Computed values

r2SCAN gives MgLa2Ir3Ge4 (#115) a lattice constant a of 4.328 Å and a lattice constant c of 10.39 Å.